DFT results

diffusion of the pair of substitutional W and a vacancy on Rh sites along the Σ3 (111)[1-10] symmetric tilt grain boundary in CsCl-type RhAl by r²SCAN (remark: not checked against measurements) -> energy of the defect at the boundary minus that of the same defect in bulk RhAl -0.86 eV